HSE predicts that CuAl2PSe2 (I-4m2) has a volume of 21.4 Å³/atom.
MACE-MPA-0 (machine-learned potential) gives InAu₂Sb (No. 6) a lowest optical phonon at the zone centre (negative if imaginary) of 31.72 cm⁻¹.
r²SCAN predicts that Ag₃Pt₅ (No. 38) (in the unit cell of Ag₃Au₅) has a mean distance to the nearest neighbour of 2.785 Å and a mean distance from the Pt site to its 12 nearest neighbours of 2.912 Å.
GGA-PBEsol predicts that ordered In₀.₅Al₀.₅P₀.₅As₀.₅ (No. 25) (uniaxial [001] strain of +1.5%, laterally clamped) has an energy relative to the unstrained cell of 1.629 meV/atom and a uniaxial stress, positive in tension of 1.443 GPa.
WC gives MgZr₂Rh (No. 99) (under uniaxial strain of +1.5% in the [110] direction) a density of states within about 0.2 eV of the Fermi level of 0.520 states/eV per atom and a mean Fermi velocity of 3.888 10⁵ m/s.
MACE-MPA-0 (machine-learned potential) predicts that KCs₄CuO₂Se (No. 123) has a shear modulus (Hill average) of 8.61 GPa, a Young's modulus (Hill average) of 22.77 GPa, an elastic constant C11 of 35.02 GPa, an elastic constant C12 of 10.91 GPa, an elastic constant C13 of 12.47 GPa and an elastic constant C33 of 54.19 GPa.
GGA-PBEsol gives TaCoIr₂ (No. 119) a calculated band gap of 0.00 eV.
GGA-PBEsol predicts that ordered Ca₅Mg₀.₅Cd₀.₅ (No. 139) (remark: without LO-TO splitting) has a highest zone-center phonon frequency of 206 cm-1.